Experiment gives SrCl2 (Fm-3m) a formation enthalpy of -828.4 kJ/mol (298 K). RPA@r2SCAN gives fluorite-type SrCl2 an E_f of -2.86 eV atom⁻¹.
RPA@PBEsol predicts that ScPtCo2 (P4/mmm, #123) (remark: doubtful: it includes the strain energy of another functional's geometry) has an E_f of -0.44 eV atom⁻¹.
r2SCAN-L predicts that MnFePt3Ni3 (C2/m, #12) (remark: doubtful: it includes the strain energy of another functional's geometry) has an E_f of -0.23 eV atom⁻¹.
MACE-MPA-0 (machine-learned potential) predicts that BaBPO5 (P3_221, #154) has an E_f of -2.85 eV atom⁻¹.